First-principles data

rev-vdW-DF2 on r2SCAN+rVV10 geometries predicts that the reaction Si-O + H2 → Si-H + H-O of one molecule with one Si-O bond in amorphous Si₄₀O₄₀N₁₈C₁₀H₁₄ cell representing SiOCN with 11 at.% H (at one 1.63 Å bond picked as typical, with the attacked Si bonded to 2 O, 1 N and 1 C, and the leaving O to 2 Si at an angle of 126° to the bond) (remark: not checked against measurements; the glass is a bond-switching model) has an energy of the molecule beside the bond before it reacts (relative to the free gas and the empty glass) of -0.12 eV. PW6B95-D3(BJ)//ωB97X-D3(BJ) predicts that the product complex (PC) for the ligand exchange Nb(CH₃O)₅(g) + Al(CH₃)₃(g) → Nb(CH₃O)₄(CH₃)(g) + Al(CH₃O)(CH₃)₂(g) (singlet) (remark: not checked against measurements) has an enthalpy at 298 K relative to the separated reactants of -182.1 kJ/mol. RPBE//r2SCAN+rVV10 predicts that the removal of one surface atom as ZrF4(g) on restructured pre-fluorinated m-ZrO₂(1̄11) carrying F, after O-to-F exchange of 1.5 O nm⁻² at 2 F per O removed (1.33 nm² cell) (remark: not checked against measurements; a rebuilt layer, which a real surface needn't reach; an upper bound) has a removal energy (at the easiest site found, with any ligands taken from the surface) of 0.38 eV. optB88-vdW//rev-vdW-DF2 gives RuO₃ on Ru(0001) with 5.9 preadsorbed N atoms per nm² (1.02 nm² cell) (remark: the same calculation in rev-vdW-DF2 missed its lab check on clean surfaces) an adsorption energy (negative if bound) of -3.50 eV and a change in adsorption energy from the clean surface (positive if weaker) of 1.37 eV. rev-vdW-DF2//r2SCAN+rVV10 predicts that bis(cyclopentadienyl)dihydridomolybdenum adsorbed on clean W(110) (1.13 nm² cell) (remark: this method missed its lab check on desorption; the adsorbed molecule has a nearly broken bond) has a molecular adsorption energy (negative if bound) of -4.85 eV. a mean-field microkinetic model on rev-vdW-DF2 (worse than guessing on published processes) predicts that thermal atomic layer deposition of TiSi₂ from TiBr₄ and then SiH₃Cl on the silicon-terminated C54-TiSi₂(111) surface (doses: 10 Pa for 2 s then 100 Pa for 10 s, with 5 s purges) (remark: this model missed its lab check; depends on steps whose barriers are unknown; some by-products' volatility is assumed; saturation is unsure, as dense layers rebuild the surface; rests on which adsorbates are assumed to crowd each other) has a lowest temperature of the ALD window (scanned from 50 to 400 °C) of 300 °C and a highest temperature of the ALD window (scanned from 50 to 400 °C) of 400 °C. r2SCAN+rVV10 gives the reaction Si2H6(g) → SiH3* + SiH3* (dissociative adsorption) at the two atoms of one dimer (bare Si and bare Si) on otherwise H-terminated Si₀.₇₅Ge₀.₂₅(001)-(2×1), coherently strained to Si (−1.0% strain) (2.36 nm² cell) (remark: this method missed its lab check on barriers; one random arrangement of the alloy) an activation barrier (from the adsorbed state) of 0.55 eV, a transition-state energy (relative to the separated reactants) of 0.09 eV, a reverse barrier of 2.75 eV and an overall barrier (largest rise from any state to a later one) of 0.55 eV. r2SCAN+rVV10 gives m-ZrO₂ (P21/c) with Ce on 12.5% of cation sites, dopants filling adjacent cation planes in turn normal to the polar-phase b axis (stress-free, Zr28Ce4O64 cell) (remark: not checked against measurements) a computed band gap (counting any defect levels) of 2.41 eV. r²SCAN gives the S-doped Σ9 (114)[11̄0] symmetric tilt grain boundary in bcc Mo (1.19 solute atoms per nm²) (remark: this method missed its lab check) a segregation energy from its most stable site in bulk Mo (negative if bound) (most stable site) of -2.85 eV. HSE06 on r2SCAN geometries gives an O atom (bonded to 1 Ga and 3 Zn; 3.37 Å from the defect) at interstitial H (charge +1; as a hydroxyl; nearest metals Ga at 2.4 Å, Ga at 2.5 Å, Zn at 2.8 Å, Zn at 2.9 Å and Zn at 3.3 Å) in amorphous Ga-Zn oxide (Ga:Zn = 2:1) (remark: such values missed their lab check; a learned potential made the glass; includes a lasting rearrangement of the glass) a quadrupole coupling C_Q of ¹⁷O of 2.64 MHz. r2SCAN+rVV10 with HSE06 band edges gives Coᵢ in zinc telluride (ZnTe) (with the pure elements as reservoirs) (remark: a lower state may be missing; not checked against measurements) a formation energy with Fermi level in mid gap of 2.02 eV and a most stable charge with Fermi level in mid gap of 1 e. HSE06 on r2SCAN geometries predicts that a Ga atom (bonded to 5 O; 2.45 Å from the defect) at interstitial H (charge -1; as a hydroxyl; nearest metals Zn at 2.4 Å, Ga at 2.4 Å, Ga at 2.5 Å, In at 2.7 Å and Zn at 2.7 Å) in amorphous InGaZnO₄ cooled from the melt at 270 K/ps (remark: such values missed their lab check; a learned potential made the glass; the structure isn't a minimum in HSE06; it may ionize in a larger cell; metals trap two of the electrons, and in HSE06 such forms are almost never as stable as charge +1) has a quadrupole coupling C_Q of ⁷¹Ga of 3.0 MHz. HSE06 gives Ga_Al in Al₇BN₈ [#8] (an ordered alloy, on the 4b site with 4 N neighbours at a mean 1.90 Å) (remark: the host's gap may be too narrow) a transition level above valence band (+2/0) of 0.70 eV and a transition level below conduction band (+2/0) of 4.36 eV. harmonic transition-state theory on r2SCAN+rVV10//rev-vdW-DF2 gives the reaction SiO* → O* + Si* on Ru/Si-terminated CsCl-type RuSi(110) (remark: the same calculation in rev-vdW-DF2 missed its lab check on barriers) a log10 of the backward rate constant in s⁻¹ (300 °C, per site at unit coverages) of 8.0 and a log10 of the reaction probability per collision from the gas (300 °C) of 0.0. DD-r2SCAN predicts that Fᵢ in silicon (Si) (in its lowest form at each charge) has a relaxation volume (charge +1, Fermi level at the valence band top) of 13.5 Å³, a relaxation volume (charge +1, Fermi level at the conduction band bottom) of 10.8 Å³, a slope of the formation energy with tensile biaxial strain in the (001) plane (charge +1, Fermi level at the valence band top) of -106 meV/%, a slope of the formation energy with tensile strain under uniaxial stress along [110] (charge +1, Fermi level at the valence band top, minimum over orientations) of -95 meV/% and a slope of the formation energy with tensile strain under uniaxial stress along [110] (charge +1, Fermi level at the valence band top, maximum over orientations) of -4 meV/%. r²SCAN predicts that LiRuGa₂ intermetallic [#225] (remark: not checked against measurements) has a product ρλ of resistivity and mean free path (constant mean free path) of 8.77 ×10⁻¹⁶ Ω m².